Calculated properties

| Compound | Symmetry | Case | Method | Remark | Result |
|---|---|---|---|---|---|
| Sr2CuNi3Sb4 | C222 | Pt substituting for Ni (5-fold site), 1 in 9 | DFT (r2SCAN) | - | average DOS within approximately ±0.4 eV of the Fermi level 0.475 states/eV per atom |
| BaCs2S4Sn2 | C2/m, No. 12 | - | DFT (PBEsol) | - | B0 22 GPa |
| Cl2KTl | R-3m, No. 166 | neutral missing K atom (VK), simulation box of 28 atoms | DFT (PBEsol) | - | total spin magnetic moment of the cell 0.998 μB; largest atomic spin magnetic moment 0.071 μB |
| Heusler Pd2ScSn(1 1 0) surface | Fm-3m, No. 225 | 11.5 Å thick film | DFT (r2SCAN) | - | average DOS within approximately ±0.2 eV of the Fermi level 0.443 states/eV per atom |
| Co3Ni2Pd(1 1 0) surface | P4/mmm, No. 123 | 7.1 Å thick film | DFT (r2SCAN) | - | net magnetization 1.30 μ_B/atom |
| Y5PdIn4 | P4/mmm | (110) surface, 5.0 Å film | HISS | doubtful: it includes the strain energy of another functional's geometry | surface energy per unit area 0.94 J m⁻² |
| gadolinium aluminate perovskite(1 0 0) surface | - | 8.0 Å thick film | DFT (PBEsol) | - | ionization energy 6.16 eV |
| FN5Y6(0 1 0) surface | C2/m, No. 12 | 10.3 Å thick film | HSE12s | doubtful: it includes the strain energy of another functional's geometry | surface energy per unit area 2.54 J m⁻² |
| AuPtTi | P4/nmm, No. 129 | - | PET-OMat-S (machine-learned potential) | - | C44 74.22 GPa; VRH Poisson's ratio 0.346 |
| barium titanate (BaTiO3) | C2221, No. 20 | Sc on the Ti site (ScTi) (site 2 of 2), 1/6 substitution | vdW-DF-C09 | doubtful: it includes the strain energy of another functional's geometry | energy of substitution 1.89 eV |
| GaMoO3 | C2/c, No. 15 | - | N12 | not the ground state | net magnetization 0.60 μ_B/atom |
| InMg2Nb | P4/mmm, No. 123 | neutral Mg-on-In antisite defect (MgIn), 32-atom supercell, referenced to the pure elements | AM05 | doubtful: it includes the strain energy of another functional's geometry | E_form 0.76 eV |
| 3R-gallium selenide | - | vanadium on the Ga site (site 2 of 2), with 12.5% vanadium | LDA+U | - | calculated energy of the lowest unoccupied state relative to the highest occupied state 0.000 eV |
| L12 GaPu3(3 1 1) surface | - | 6.7 Å thick film | DFT (r2SCAN) | not the ground state | surface energy per unit area 1.26 J m⁻² |
| BCo2GeHf | I4mm, No. 107 | - | hybrid DFT (HSE06) | - | volume 12.0 Å^3/atom |
| Cu2Ni3Ru2(11-20) surface | R-3m, No. 166 | 5.2 Å thick film | DFT (r2SCAN) | - | average nearest-neighbor distance 2.403 Å; film thickness measured between the outermost atomic centers 3.730 Å; closest atom–atom distance 2.340 Å |